According to r²SCAN, rhombohedral BaSrZr2N4 (space group R-3m) has a calculated Eg (direct) of 0.56 eV.

At the r²SCAN level, hexagonal Zr3VAs5 (space group P63/mcm) shows a density ρ of 7.06 g cm⁻³, an energy above the lowest-energy combination of other phases of 220 meV/atom, a cohesive energy of 4.85 eV/atom and a density of states at the Fermi energy of 0.37 per eV per atom.

According to r2SCAN+U, cubic LiAc2FeO6 (space group Fm-3m) has a ΔEf of -2.77 eV/atom.

According to DD-r2SCANH, monoclinic NaSi2BO6 (space group C2) has a DD-r2SCANH minimum direct gap minus fundamental gap of 0.00 eV.